[PET-OMAD-S (machine-learned potential)] Ga5AlPAs5 (Cm), neutral V(As) (site 4 of 5), supercell size: 36 atoms, reference: pure elements: formation energy = 2.87 eV